First-principles data

At the RPBE ΔSCF on r²SCAN+rVV10 geometries level, a surface Rh atom (bonded to 9 Rh, and to C of the adsorbate; level with the adsorbate-free surface's top heavy atom; one of 3 alike) beside intact adsorbed CH3 on pristine rhodium (111) substrate (adsorbed at a surface density of 1.01 × 10¹⁴ per cm²) shows a Rh 3d5/2 binding energy (referenced to the Fermi level, calibrated to one measured line) of 306.94 eV and a Rh 3d5/2 relative binding energy (substrate line set to zero) of -0.28 eV.